Simulation summary

Formula, Symmetry, Case, Functional, Remark, Highest zone-center phonon [cm⁻¹]
NaO₂Cl, No. 15, +1% strain applied along the [001] axis, DFT-r2SCAN, without LO-TO splitting, 840
RuB, P-6m2, "+2% biaxial strain in the (10-10) plane, other dimensions held", SG4, without LO-TO splitting, 521